First-principles data

Nb2MoTaHf2 (Imma, orthorhombic) by LDA (remark: doubtful: it includes the strain energy of another functional's geometry) → ΔH_mix relative to HfTaNb (P4/nmm) and HfMoNb (P4/nmm) 14.55 meV per atom